Calculated properties

compound, symmetry, case, method, typical dNN(Co–Co) [Å], typical shortest Co–Si distance for each Co atom [Å], typical dNN(Si–Si) [Å]
CoSi2, Fm-3m, "randomly placed Co atoms on Si sites, 12.1 per 100 lattice sites, or 18% of the Si sites, begun with parallel moments", DFT (PBEsol), 2.29, 2.28, 2.63